First-principles data

At the HSE03 level, La$_{2}$ScAlO$_{6}$ (#123) shows a theoretical direct gap E$_{g}$,dir of 4.091 eV.